First-principles data

At the r2SCAN level, Heusler-type trimanganese silicide (non-spin-polarized) shows an E_form of 0.08 eV atom⁻¹. When Mn3Si (Fm-3m) is measured, the formation enthalpy is -103 kJ/mol (298 K).

According to r2SCAN, Ru3Ge in #4 has a crystallographic density D_x of 11.21 g/cm3, an energy relative to the most stable decomposition products of 42 meV atom⁻¹ and a total density of states (TDOS) at E_F of 0.57 per eV per atom.